compound & space group & system & method & result \\
\hline
wurtzite InN & P63mc & +3.6% shear strain between [0001] and [1-100] & GFN1-xTB (tight binding) & ΔE vs. the undeformed cell 1.620 meV per atom; shearing stress 0.824 GPa \\
Ge$_{5}$SSe$_{2}$Te$_{2}$ & Cm, no. 8 & -4.5% isotropic strain within the (001) plane & PET-OMAD-S (machine-learned potential) & ΔE vs. the undeformed cell 15.21 meV per atom; avg. in-plane stress (+ = tension) -1.837 GPa \\
tetragonal WSi2 & I4/mmm & -3% uniaxial strain along [100], other dimensions held & MACE-MPA-0 (machine-learned potential) & ΔE vs. the undeformed cell 20.75 meV per atom; uniaxial stress (tension positive) -16.46 GPa \\
LaPd$_{2}$Sb$_{2}$ & P4/nmm, no. 129 & -1% isotropic strain within the (100) plane & MACE-MPA-0 (machine-learned potential) & ΔE vs. the undeformed cell 1.577 meV per atom; avg. in-plane stress (+ = tension) -1.104 GPa \\
GeSi$_{2}$O$_{6}$ & C2, no. 5 & +1.5% isotropic strain within the (001) plane & rigid-ion Morse (force field) & ΔE vs. the undeformed cell 1.366 meV per atom; avg. in-plane stress (+ = tension) 1.043 GPa \\
perovskite calcium ruthenium trioxide & - & [100] axis strained uniaxially by -1.6% & CHGNet 0.3.0 (machine-learned potential) & ΔE vs. the undeformed cell 0.947 meV per atom; uniaxial stress (tension positive) -1.633 GPa \\
Ba$_{2}$ZrTiO$_{6}$ & P4/mmm, no. 123 & -0.5% isotropic strain within the (110) plane & rigid-ion Morse (force field) & ΔE vs. the undeformed cell 0.650 meV per atom; avg. in-plane stress (+ = tension) -1.530 GPa \\
InGa$_{3}$Se$_{3}$S & P3m1, no. 156 & [1$\bar{1}$00] axis strained uniaxially by +3% & PBE+D3(BJ) & ΔE vs. the undeformed cell 5.118 meV per atom; uniaxial stress (tension positive) 2.187 GPa \\